Simulation summary

PBE predicts that ordered KTa0.5Nb0.5O3 in P4/mmm, no. 123 (uniaxial strain ε = -2.4% along [001]) has a lowest optical phonon at the zone centre (negative if imaginary) of -234.9 cm⁻¹.
rigid-ion Morse (force field) predicts that tetragonal zirconium(IV) oxide (uniaxial strain ε = +3% along [001]) (remark: doubtful: this method may have relaxed the cell to another structure than the given one) has a lowest optical phonon at the zone centre (negative if imaginary) of 404.4 cm⁻¹.
PBE gives MgF2 in Pnma a lowest optical phonon at the zone centre (negative if imaginary) of -100.2 cm⁻¹.
CHGNet 0.3.0 (machine-learned potential) gives AuSn in P6_3/mmc, no. 194 (lattice parameters set to PtSn values) (remark: doubtful: it relaxed to a cell whose proportions differ from the given one's by over 8%) a lowest optical phonon at the zone centre (negative if imaginary) of 67.22 cm⁻¹.